{"formula": "RuRhAl2", "sg": "Fm-3m", "xc": "DFT-r2SCAN", "shear modulus G [GPa]": 133, "modulus of elasticity [GPa]": 332, "Poisson's ratio σ": 0.25, "density ρ [g/cc]": 8.13, "K [GPa]": 221, "universal anisotropic index": 0.01}
{"formula": "Rb2NaPuBr6", "sg": "P21/c", "xc": "r2SCAN+rVV10", "shear modulus G [GPa]": 7.0, "modulus of elasticity [GPa]": 18.5, "Poisson's ratio σ": 0.33, "density ρ [g/cc]": 4.41, "K [GPa]": 18.0, "universal anisotropic index": 0.74}
{"formula": "Nd2(SO4)3", "sg": "C2/c", "xc": "DFT-r2SCAN", "shear modulus G [GPa]": 32.6, "modulus of elasticity [GPa]": 83.3, "Poisson's ratio σ": 0.28, "density ρ [g/cc]": 4.00, "K [GPa]": 61.0, "universal anisotropic index": 0.93, "expt.": "density = 3.96 g/cm³"}
{"formula": "CoGaSn", "sg": "C2/m", "xc": "DFT-r2SCAN", "shear modulus G [GPa]": 57.5, "modulus of elasticity [GPa]": 145, "Poisson's ratio σ": 0.26, "density ρ [g/cc]": 8.43, "K [GPa]": 97.9, "universal anisotropic index": 0.82}